DFT results

monoclinic MgSbS₂Br (C2/m) / r2SCAN+rVV10 shifted to the HSE06 gap / n(589 nm) at 36° from c 2.55 / 589 nm refractive index along an indicatrix axis inclined at 38° to a 2.94 / nb(589 nm) 2.98